Simulation summary

HSE06 gives CaHfBi2 (C2/m) a calculated electronic band gap of 0.00 eV.
optPBE-vdW predicts that cubic TlCuPtMg (F-43m, no. 216) has a calculated electronic band gap of 0.00 eV.
When unstrained Sr3Ti2O7 (layered perovskite, I4/mmm) is measured, the band gap is 3.2 eV. revM06 predicts that Ruddlesden–Popper Sr3Ti2O7 (I4/mmm) (+1.6% biaxial strain in the (001) plane) has a calculated electronic band gap of 5.37 eV.
HSE06 predicts that tetragonal SnCdCu2Te4 (I-42m, no. 121) has a calculated electronic band gap of 0.66 eV.
When unstrained Zn2GeO4 (willemite, R-3) is measured, the band gap is 4.6 eV. PBEsol predicts that orthorhombic Zn2GeO4 (Pbam, no. 55) (lattice fixed to that of Zn2SiO4) has a calculated electronic band gap of 1.96 eV.
rMGGAC predicts that orthorhombic ZnHgBeS3 (Imm2, no. 44) (+0.75% (100) biaxial strain) has a calculated electronic band gap of 2.21 eV.
Measurements on GaInZn4O7 (amorphous) find an optical gap of 2.85 eV (298 K, nominal target composition, film Zn content differs, Tauc plot). r2SCAN predicts that hexagonal GaInZn4O7 (P63/mmc, no. 194) (+1.2% (0001) biaxial strain) has a calculated electronic band gap of 1.53 eV.
HSEsol gives trigonal Sn3HfSe8 (P-3m1, no. 164) a calculated electronic band gap of 0.77 eV.